First-principles data

With r2SCAN on HSE06 geometries, we obtain for Ge-site Ru in rutile GeO$_2$ (space group P4$_2$/mnm) (charge 0, spin 1, about D2h symmetry, nucleus: Ge with 6 O at 1.88 to 1.91 Å, 3.44 Å from the atom with the most spin, mean of 4 alike) (remark: the isotropic part lacks core polarization) an a$_{iso}$(⁷³Ge) of 1.47 MHz and a ⁷³Ge axial hyperfine parameter b (defined by A∥ = a + 2b) of -0.04 MHz.